DFT results

At the r²SCAN level, Sc2Te (I4/mmm) (+3% biaxial strain in the (001) plane, other dimensions held) (remark: without LO-TO splitting) shows a top zone-centre optical mode of 264 1/cm.
At the PBEsol level, TiMoAgAl (Pmmm) shows a Hill-averaged Poisson ratio of 0.322, a longitudinal wave velocity of the polycrystalline aggregate of 5.768 km s⁻¹, a transverse sound velocity vt of the polycrystalline aggregate of 2.956 km s⁻¹ and a Debye temperature ΘD from the average sound velocity of 396.7 K.
At the PET-OMat-S+D3(BJ) (machine-learned potential) level, NiCuC4N4 (Cmcm) shows an E_form of 0.39 eV/atom.
At the PBEsol+DMFT level, ordered RbVBr0.5Cl2.5 (Amm2) (remark: not the ground state; doubtful: the result may owe much to the strain of another method's geometry) shows a theoretical band gap of 1.92 eV.
According to LDA (VWN), Y2InS (R-3m) has an electronic DOS in a window of about ±0.2 eV centered on the Fermi energy of 0.507 states/eV per atom.
According to PBEsol, ordered VGe0.25Sn0.75 (Amm2) has an electronic DOS in a window of about ±0.2 eV centered on the Fermi energy of 1.050 states/eV per atom.
At the PBEsol level, TaSi2C3 (P3m1) (+2% uniaxial strain along [0001]) (remark: without LO-TO splitting) shows a top zone-centre optical mode of 753 1/cm.
According to r²SCAN, ZrTi3Ag4 (P4mm) has a calculated density of 7.824 g/cc, an average nearest-neighbor distance ⟨dNN⟩ of 2.812 Å, an a of 4.686 Å, a unit cell dimension c of 6.441 Å and a mean bond length between the Ag site and its 14 nearest neighbours of 3.022 Å.